PBEsol on HSE06 geometries run on silicon, Y_{i} center, charge state +2, total spin 1/2, approximate point group C3v finished: total silicon spin population = 0.87 electrons, total yttrium spin population = 0.13 electrons